{"formula": "Mo4SSe7", "sg": "P3m1", "xc": "HSE06@PBE", "theoretical largest energy gap near the Fermi level [eV]": 1.155, "theoretical E_LUMO − E_HOMO [eV]": 1.155}